Calculated properties

[r²SCAN+U] Mn2Sn3O8 (C2/m): elastic shear modulus = 44 GPa, Young's modulus E = 119 GPa
[DFT-r2SCAN] La2Dy3Pt4 (P2_1/c): elastic shear modulus = 21 GPa, Young's modulus E = 57 GPa
[DFT-r2SCAN] TlScS2 (P6_3/mmc): elastic shear modulus = 31 GPa, Young's modulus E = 79 GPa
[DFT-r2SCAN] Y4MnS7 (Cm): elastic shear modulus = 37 GPa, Young's modulus E = 96 GPa
[DFT-r2SCAN] LaPdHg (P-62m): elastic shear modulus = 25 GPa, Young's modulus E = 69 GPa
[DFT-r2SCAN] Cu3PSe2S2 (Pmn2_1): elastic shear modulus = 34 GPa, Young's modulus E = 90 GPa
[r²SCAN+rVV10] Na3NdBr6 (R3): elastic shear modulus = 8 GPa, Young's modulus E = 21 GPa
[r²SCAN+rVV10] Te2Se (P63mc): elastic shear modulus = 14 GPa, Young's modulus E = 36 GPa
[DFT-r2SCAN] La3Ir2Zn3 (Cmcm): elastic shear modulus = 20 GPa, Young's modulus E = 56 GPa
[DFT-r2SCAN] Ca3Ni4Sn4 (Immm): elastic shear modulus = 31 GPa, Young's modulus E = 81 GPa
[r²SCAN+U] Ca2Co3O8 (P-1): elastic shear modulus = 61 GPa, Young's modulus E = 160 GPa
[r²SCAN+U] LiV4O10 (Pm): elastic shear modulus = 31 GPa, Young's modulus E = 79 GPa
[DFT-r2SCAN] CsNbB2O6 (Pmn21): elastic shear modulus = 27 GPa, Young's modulus E = 71 GPa
[DFT-r2SCAN] Cu3GeS4 (I-42m): elastic shear modulus = 34 GPa, Young's modulus E = 90 GPa
[r²SCAN+rVV10] Sr5Nb4O15 (P-3c1): elastic shear modulus = 68 GPa, Young's modulus E = 176 GPa
[DFT-r2SCAN] Bi4Fe3ScO12 (C2): elastic shear modulus = 61 GPa, Young's modulus E = 155 GPa